- HfTiZr2O8 (I-42m), +0.75% biaxial strain in the (001) plane: PET-OMat-S (machine-learned potential) strain energy 1.841 meV atom⁻¹, half-trace of the in-plane stress tensor (compression negative) 3.462 GPa
- trigonal CrMoN2 (P-3m1, trigonal), under biaxial strain of -2.25% in the (11-20) plane: MACE-MPA-0 (machine-learned potential) strain energy 21.44 meV atom⁻¹, half-trace of the in-plane stress tensor (compression negative) -16.40 GPa
- monoclinic SnSiO4 (C2, monoclinic), under biaxial strain of +2% in the (010) plane: MACE-MPA-0 (machine-learned potential) strain energy 1.835 meV atom⁻¹, half-trace of the in-plane stress tensor (compression negative) 0.797 GPa
- hexagonal gallium mononitride, under biaxial strain of +0.5% in the (0001) plane: r2SCAN strain energy 0.802 meV atom⁻¹, half-trace of the in-plane stress tensor (compression negative) 2.266 GPa
- monoclinic SnGe3HfSiN8 (Pm, monoclinic), +1.5% strain applied along the [100] axis: PBE strain energy 1.084 meV atom⁻¹, uniaxial stress (tension positive) 1.785 GPa
- monoclinic Ta2NbVO10 (Pm, monoclinic), +2% strain applied along the [100] axis: r2SCAN strain energy 3.082 meV atom⁻¹, uniaxial stress (tension positive) 3.742 GPa
- tetragonal MgZrOs2C4 (P4mm, tetragonal), +2% (110) biaxial strain, out-of-plane dimension fixed: PBE (remark: doubtful) strain energy 12.79 meV atom⁻¹
- trigonal Cd5HgS2Se4 (P3m1, trigonal), +2.4% (0001) biaxial strain, out-of-plane dimension fixed: PET-OMAD-S (machine-learned potential) strain energy 11.12 meV atom⁻¹, half-trace of the in-plane stress tensor (compression negative) 2.596 GPa
- α-trigermanium tetranitride, under biaxial strain of +1.5% in the (11-20) plane: CHGNet 0.3.0 (machine-learned potential) strain energy 3.231 meV atom⁻¹, half-trace of the in-plane stress tensor (compression negative) 2.661 GPa
- rock-salt titanium(III) nitride, under +1.8% shear between [110] and [001]: GFN1-xTB (tight binding) strain energy 0.975 meV atom⁻¹, shear stress 1.873 GPa
- insoluble anhydrite (anhydrous calcium sulfate), +1.6% strain applied along the [100] axis: PBEsol strain energy 0.844 meV atom⁻¹, uniaxial stress (tension positive) 1.728 GPa
- trigonal GaAlSb2 (P3m1, trigonal), -0.75% strain applied along the [11-20] axis: PET-MAD-S 1.6 (machine-learned potential) strain energy 0.389 meV atom⁻¹, uniaxial stress (tension positive) -0.580 GPa
- α-quartz SiO2 (P3221), +3% uniaxial strain along [1-100], other dimensions held: AM05 strain energy 2.665 meV atom⁻¹, uniaxial stress (tension positive) 2.673 GPa
- MgZn5O6 (P3m1), -2% biaxial strain in the (0001) plane: rigid-ion Morse (force field) strain energy 5.685 meV atom⁻¹, half-trace of the in-plane stress tensor (compression negative) -4.014 GPa
- ScGe2SbS5, sheet, +2% uniaxial strain along a shortest lattice vector: CHGNet 0.3.0 (machine-learned potential) strain energy -2.129 meV atom⁻¹, uniaxial stress (tension positive) 0.634 N/m
- orthorhombic ZnSiN2 (Pna21), +3% uniaxial strain along [010], other dimensions held: PET-OMAD-S (machine-learned potential) strain energy 9.737 meV atom⁻¹, uniaxial stress (tension positive) 9.871 GPa